DFT results

Within DFT-PBEsol, a (010) slab of HfZrTiN3 (space group Imm2, orthorhombic) (8.9 Å thin film) is found to have an E_vac − EF of 2.41 eV.

Experiment gives MoSi2 (I4/mmm) a work function of 4.73 eV. The (0001) surface of β-MoSi2 (space group P6222) (11.0 Å film) was studied in PW91, where its E_vac − EF equals 4.21 eV.

Within DFT-PBEsol, a (100) slab of B19 WIr (8.9 Å thin film) is found to have an E_vac − EF of 5.13 eV.

Within DFT-PBEsol, a (010) slab of TiNbB2 (space group Amm2, orthorhombic) (4.9 Å thin film) is found to have an E_vac − EF of 3.96 eV.